Computed values

CrMn2SbO6 in P21/c, neutral Sb vacancy defect (Vac_Sb), 40-atom cell by r2SCAN (remark: not the ground state) -> avg. 1NN radial relaxation around the defect (+ outward, − inward) 0.083 Å, maximum host-atom displacement Δr_max 0.847 Å